* amorphous InGaZnO4, O atom (neighbours Zn at 1.98 Å (which has 4 O), In at 2.11 Å (6 O), In at 2.14 Å (3 O), Zn at 2.22 Å (4 O); 3.5 Å from the defect) at an O vacancy holding one H (charge 0; as H on metal; the missing O was bonded to 1 In and 3 Zn; nearest metals In at 1.6 Å, Zn at 2.2 Å, Zn at 2.3 Å, Zn at 3.0 Å and In at 3.2 Å): HSE06 on r2SCAN geometries (remark: not checked against measurements; a learned potential made the glass; it may ionize in a larger cell; this form is never the stable one in HSE06) Fermi contact coupling A_iso of ¹⁷O -73.3 MHz, ¹⁷O HFC tensor principal value of least magnitude -65.3 MHz, ¹⁷O hyperfine coupling A_yy (intermediate-magnitude principal value) -65.6 MHz, principal value of A(¹⁷O) with the largest magnitude -88.9 MHz
* amorphous SiO2 after drying, with exposed, strained Si and a free OH coverage of 1.4 per nm², GeCl4 adsorbed, surface cell area 1.45 nm²: r2SCAN+rVV10 (remark: one patch of a glass that a learned potential made; the slab has a lower form) shortest Cl–H distance between the molecule and the surface (Cl in the molecule, H in the surface) 2.69 Å, net Bader charge on the adsorbed molecule 0.03 e